| Crystal | Symmetry | System | Functional | Remark | Result |
|---|---|---|---|---|---|
| tetragonal Li2GeBr4 | I4/mmm, No. 139 | - | SCAN | - | hole mass (harmonic mean over directions) 0.145 m_e |
| hexagonal UNi2Al3 | P6/mmm, No. 191 | - | MACE-MPA-0 (machine-learned potential) | not the ground state; without LO-TO splitting | highest zone-center phonon frequency 478 cm-1 |
| cubic TiNb3Co8Al4 | Pm-3m, No. 221 | - | PBEsol+DMFT | - | largest lasting moment of a d shell in the paramagnet 0.504 μB; largest instantaneous moment of a d shell 1.705 μB; mass enhancement of the quasiparticles 1.933 |
| tetragonal Ti2FeIr2PdTl2 | P-4m2, No. 115 | fixed Ti2FeIr2PdAl2 cell | DFT (r2SCAN) | - | net magnetic moment 0.11 μB/atom |